Calculated properties

W(CH3)6* dissociation to W(CH3)5* + CH3* on Si-terminated WSi2(112) (tetragonal phase) by rev-vdW-DF2 (remark: this method missed its lab check) => activation barrier from the adsorbed reactant 0.11 eV, energy of the transition state relative to the gas-phase reactant -0.48 eV
diamond cubic Si, interstitial nitrogen next to interstitial nitrogen, charge 0, C2h symmetry, local vibrational mode: the 2nd highest of 8, shared by the defect's N and N by DFT-r2SCAN => isotope shift of the harmonic wavenumber (¹⁵N in place of ¹⁴N at both of the defect's N) -26.7 cm-1
tetragonal Al2Cu (I4/mcm), silver dopant on an aluminum site by LAK + defect scattering theory (remark: not checked against measurements) => residual resistivity in the dilute limit (averaged over directions) 4.25 μΩ cm per at.%
cubic Mo (Im-3m), in tension along [210], other stresses relaxed by DFT-r2SCAN => strain energy (at 1% tensile strain) 1.6 meV/atom, strain energy (at 2.5% tensile strain) 9.7 meV/atom, strain energy (at 5% tensile strain) 37.5 meV/atom, strain energy (at 7.5% tensile strain) 80.3 meV/atom, strain energy (at 10% tensile strain) 134.7 meV/atom, strain energy (at 12.5% tensile strain) 195.4 meV/atom